Calculated properties

According to rev-vdW-DF2, a 3-layer stack of BN in Ab Bc Ca stacking (sites lettered from the bottom, anions in capitals, in an applied vertical field D/ε0, positive upward, atoms held fixed, steps are vacuum above minus below, without the applied field's own drop) (remark: not checked against measurements) has an electrostatic potential jump at a displacement field of 2 V/nm of 1531.1 mV. According to rev-vdW-DF2, a 3R-like MoSi2N4 homobilayer with the stacking sequence AbBcBbA BcCaCcB (sites lettered from the bottom, anions in capitals, in an applied vertical field D/ε0, positive upward, atoms held fixed, steps are vacuum above minus below, without the applied field's own drop) (remark: not checked against measurements) has an electrostatic potential jump at a displacement field of 2 V/nm of 3269.1 mV. At the rev-vdW-DF2 level, a 0°-aligned heterobilayer with a MoS2 bottom layer, a WS2 top layer and the stacking sequence AbA BcB (sites lettered from the bottom, anions in capitals, strained to a common lattice, in an applied vertical field D/ε0, positive upward, atoms held fixed, steps are vacuum above minus below, without the applied field's own drop) (remark: not checked against measurements) shows an electrostatic potential jump at a displacement field of 2 V/nm of 2056.3 mV. According to r²SCAN+rVV10, a 60°-aligned WSe2 (bottom)/MoSe2 (top) heterobilayer with stacking order AbA-BaB (sites lettered from the bottom, anions in capitals, strained to a common lattice, in an applied vertical field D/ε0, positive upward, atoms held fixed, steps are vacuum above minus below, without the applied field's own drop) (remark: not checked against measurements) has an electrostatic potential jump at a displacement field of 2 V/nm of 2183.8 mV. According to DFT (LDA), a 4-layer stack of InSe in AbbA BccB CaaC AbbA stacking (sites lettered from the bottom, anions in capitals, in an applied vertical field D/ε0, positive upward, atoms held fixed, steps are vacuum above minus below, without the applied field's own drop) (remark: not checked against measurements) has an electrostatic potential jump at a displacement field of 2 V/nm of 5834.1 mV. At the rev-vdW-DF2 level, 3-layer WS2 with AbA CaC AbA stacking (sites lettered from the bottom, anions in capitals, in an applied vertical field D/ε0, positive upward, atoms held fixed, steps are vacuum above minus below, without the applied field's own drop) (remark: not checked against measurements) shows an electrostatic potential jump at a displacement field of 2 V/nm of 3118.3 mV.